DFT results

| compound | space group | system | theory | calculated band gap E_g [eV] |
|---|---|---|---|---|
| rhombohedral MgCN₂ | No. 166 | +0.5% [0001] uniaxial strain | DD-r2SCANH | 6.51 |